Simulation summary

r2SCAN on HSE06 geometries predicts that the N-N pair (NO–NO) in monoclinic HfO2 (charge -1, spin 1/2, on the O site with 4 Hf at a mean 2.20 Å and the O site with 4 Hf at a mean 2.20 Å, about Ci symmetry, nucleus: O with 3 Hf at 2.03 to 2.11 Å, 2.94 Å from the atom with the most spin, mean of 2 alike) (remark: this charge is never the stable one) has a quadrupole coupling eQVzz/h of ¹⁷O of -0.61 MHz and a net spin on the atom (in its Voronoi cell) of 0.006 electrons.
r²SCAN predicts that cobalt at the coincidence-lattice interface of copper (111) with the titanium-terminated (111) face of TiN (most favourable interstitial site, a single solute atom per 0.66 nm², 4:3 in-plane cell ratio, misoriented by 30°, TiN strained -2.4%/-2.4%) (remark: not checked against measurements; an idealized interface, with no sites tried inside the TiN) has a segregation energy from a substitutional site in bulk Cu (negative if bound) of 0.80 eV.
optB86b-vdW predicts that a 5-layer stack of WS2 in AbA BcB CaC BcB CaC stacking (sites labeled bottom to top, uppercase for anions and lowercase for cations) (remark: not checked against measurements) has a lattice constant (fixed at the lone layer's) of 3.168 Å, an interlayer binding energy (per interface) of 25.10 meV/Å², an electrostatic potential step (vacuum above minus below) of -115.0 mV and an out-of-plane 2D polarization (positive upward) of -1.018 pC/m.
scalar-relativistic PBE0 predicts that a single gas-phase pair of neutral O and Xe atoms (lowest electronic state found, relative to the separated-atom limit) (remark: not checked against measurements) has an interaction energy (0.2 Å apart) of 7902.7 eV, an interaction energy (0.25 Å apart) of 4871.7 eV, an interaction energy (0.3 Å apart) of 3216.3 eV, an interaction energy (0.35 Å apart) of 2242.0 eV, an interaction energy (0.4 Å apart) of 1611.9 eV and an interaction energy (0.45 Å apart) of 1173.1 eV.
LDA gives wurtzite MgO with 3 Be for Mg in 16 formula units (lowest-energy configuration found, zero stress) (remark: not checked against measurements; the wurtzite cell's phonons weren't tested) an energy relative to the rock-salt phase of 48.0 meV per formula unit.
r²SCAN predicts that Re at a substitutional site (ReGe) in diamond-cubic Ge (net spin moment: 1 μB for charge 0, 0 μB for charge -1) (remark: one charge would lose its carrier to a band; such barriers missed their lab check, and real ones can be far lower) has a classical capture barrier from the configuration-coordinate curves (electron capture at charge 0) of 1.07 eV, a Marcus capture barrier (electron capture at charge 0) of 1.34 eV, a classical capture barrier from the configuration-coordinate curves (hole capture at charge -1) of 0.05 eV and a Marcus capture barrier (hole capture at charge -1) of 0.05 eV.
r2SCAN + T-matrix and Boltzmann transport predicts that interstitial Si (Si_i) in zinc-blende AlAs (F-43m) (q = +2, no scattering by free electrons or holes) (remark: this method missed its lab check on dopants that give free carriers; the defect's scattering is probably a little low) has a threshold defect concentration (lowering the lattice thermal conductivity at 300 K by 10%) of 1.7e+18 cm⁻³ and a threshold defect concentration (lowering the lattice thermal conductivity at 300 K by 50%) of 2.6e+19 cm⁻³.
ωB97M-V/SMD//B3LYP-D4 gives the aqueous cleavage of the B-N bond of B(OH)2-NHB(NH2)2 (a cluster model of boron nitride) by F⁻ (extra explicit waters: 3, etchant: 1 M, mechanism: associative) (remark: this method missed its lab check; the change with temperature is unreliable) a Gibbs energy barrier at 80 °C (largest rise from the reactants or any minimum reached first) of 85.4 kJ/mol and a log10 of the Eyring rate per bond in s⁻¹ (80 °C, 1 mol/L of etchant) of 0.2.